DFT results

Ba₃CrO₉Pu₂ [P3̄m1, no. 164] was studied in r²SCAN shifted to the HSE06 gap, where its RI (long-wavelength limit) equals 2.31, its high-frequency dielectric constant ε∞ equals 5.33, its index of refraction at 589 nm equals 2.44, its birefringence Δn at long wavelengths equals 0.108, its optical anisotropy Δn (589 nm) equals 0.612 and its optical absorption edge at 1 μm⁻¹ (direct transitions only) equals 1.83 eV.
Within r²SCAN shifted to the HSE06 gap + SOC, Br₆GeLi₂Pb [R3, no. 146] is found to have a RI (long-wavelength limit) of 2.17, a high-frequency dielectric constant ε∞ of 4.69, an index of refraction at 589 nm of 2.29, a birefringence Δn at long wavelengths of 0.022, an optical anisotropy Δn (589 nm) of 0.029 and a νd of 11.
HO₇RbSe₂Zn₂ [P1̄, no. 2] was studied in r²SCAN shifted to the HSE06 gap, where its RI (long-wavelength limit) equals 1.73, its high-frequency dielectric constant ε∞ equals 2.98, its index of refraction at 589 nm equals 1.75, its birefringence Δn at long wavelengths equals 0.106, its optical anisotropy Δn (589 nm) equals 0.114 and its νd equals 42.
BrCl₃Gd₂H₂ [P3m1, no. 156] was studied in r²SCAN+rVV10 shifted to the HSE06 gap, where its RI (long-wavelength limit) equals 1.95, its high-frequency dielectric constant ε∞ equals 3.78, its index of refraction at 589 nm equals 1.98, its birefringence Δn at long wavelengths equals 0.098, its optical anisotropy Δn (589 nm) equals 0.108 and its νd equals 37.
IrLi₂O₆Pb [R3, no. 146] was studied in r²SCAN shifted to the HSE06 gap, where its RI (long-wavelength limit) equals 3.05, its high-frequency dielectric constant ε∞ equals 9.29, its index of refraction at 589 nm equals 2.86, its birefringence Δn at long wavelengths equals 0.163, its optical anisotropy Δn (589 nm) equals 0.769 and its optical absorption edge at 1 μm⁻¹ (direct transitions only) equals 1.39 eV.
Br₂Sn₂Te [R3̄m, no. 166] was studied in r²SCAN+rVV10 shifted to the HSE06 gap, where its RI (long-wavelength limit) equals 3.27, its high-frequency dielectric constant ε∞ equals 10.7, its index of refraction at 589 nm equals 4.30, its birefringence Δn at long wavelengths equals 0.177, its optical anisotropy Δn (589 nm) equals 0.559 and its optical absorption edge at 1 μm⁻¹ (direct transitions only) equals 1.93 eV.
C₁₂H₂₈Cl₂CuN₄O₂ [P1̄, no. 2] was studied in r²SCAN+rVV10 shifted to the HSE06 gap, where its RI (long-wavelength limit) equals 1.64, its high-frequency dielectric constant ε∞ equals 2.70, its index of refraction at 589 nm equals 1.66, its birefringence Δn at long wavelengths equals 0.055, its optical anisotropy Δn (589 nm) equals 0.064 and its νd equals 40.
β-Cu₂O₇P₂ was studied in r²SCAN shifted to the HSE06 gap, where its RI (long-wavelength limit) equals 1.75, its high-frequency dielectric constant ε∞ equals 3.08, its index of refraction at 589 nm equals 1.79, its birefringence Δn at long wavelengths equals 0.193, its optical anisotropy Δn (589 nm) equals 0.222 and its νd equals 31.
MoSe₂Te₂W [P3m1, no. 156] was studied in r²SCAN shifted to the HSE06 gap + SOC, where its RI (long-wavelength limit) equals 3.79, its high-frequency dielectric constant ε∞ equals 14.4, its index of refraction at 589 nm equals 4.40, its birefringence Δn at long wavelengths equals 0.807, its optical anisotropy Δn (589 nm) equals 0.989 and its optical absorption edge at 1 μm⁻¹ (direct transitions only) equals 1.28 eV.
Within r²SCAN shifted to the HSE06 gap, AgPtO2 [C2/m] is found to have a RI (long-wavelength limit) of 3.16, a high-frequency dielectric constant ε∞ of 9.98, an index of refraction at 589 nm of 4.01, a birefringence Δn at long wavelengths of 0.612, an optical anisotropy Δn (589 nm) of 1.409 and an optical absorption edge at 1 μm⁻¹ (direct transitions only) of 1.87 eV.
Within r²SCAN+U+rVV10 shifted to the HSE06 gap, MgNi3F8 [R-3m] is found to have a RI (long-wavelength limit) of 1.52, a high-frequency dielectric constant ε∞ of 2.30, an index of refraction at 589 nm of 1.53, a birefringence Δn at long wavelengths of 0.057, an optical anisotropy Δn (589 nm) of 0.060 and a νd of 74.
CaIrLa₂O₆ [P2₁/c, no. 14] was studied in r²SCAN shifted to the HSE06 gap, where its RI (long-wavelength limit) equals 2.31, its high-frequency dielectric constant ε∞ equals 5.35, its index of refraction at 589 nm equals 1.61, its birefringence Δn at long wavelengths equals 0.122, its optical anisotropy Δn (589 nm) equals 0.427 and its optical absorption edge at 1 μm⁻¹ (direct transitions only) equals 1.56 eV.